DFT results

Crystal	Space group	Method	Remark	Result
Rb2Li2ZrS4	P1	optB88-vdW	doubtful: it includes the strain energy of another functional's geometry	energy of formation -1.59 eV/atom
cobalt aluminum fluoride (CoAlF6)	R-3	PET-OMat-S (machine-learned potential)	-	bulk modulus 34 GPa